First-principles data

crystal & symmetry & system & theory & remark & formation energy with the Fermi level at midgap [eV] \\
\hline
C$_{7}$H$_{6}$Cl$_{2}$N$_{4}$ & P2$_{1}$/c, no. 14 & point defect Vac$_{H}$, 4e site (0.23, 0.15, 0.2), in equilibrium with the decomposition products of the host & r2SCAN+rVV10 with HSE06 band edges & further charges may be stable & 0.65 \\